First-principles data

crystal, symmetry, theory, theoretical minimum vertical band gap [eV]
ordered Hf₀.₅Zr₀.₅SiN₂O, No. 1, LDA+U, 2.746